{"formula": "Ca3MgS4", "sg": "Cmmm", "xc": "MACE-MPA-0 (machine-learned potential)", "bulk modulus B [GPa]": 60}
{"formula": "ordered PuAs0.25P0.75", "sg": "Pm-3m", "xc": "PBEsol", "bulk modulus B [GPa]": 88}
{"formula": "Sr2AlGeP", "sg": "P21/m", "xc": "PET-OMAD-S (machine-learned potential)", "bulk modulus B [GPa]": 34}
{"formula": "PdAuCu3", "sg": "C2/c", "xc": "SevenNet-l3i5 (machine-learned potential)", "bulk modulus B [GPa]": 152}